Computed values

| formula | symmetry | system | method | electron effective mass m* [m₀] |
|---|---|---|---|---|
| beta-InSe | P6_3/mmc, no. 194 | freestanding sheet, layer number N = 1 | r²SCAN+D3(BJ) | 0.20 |
| In2HfO5 | Cmcm, no. 63 | - | GGA-PBEsol | 0.32 |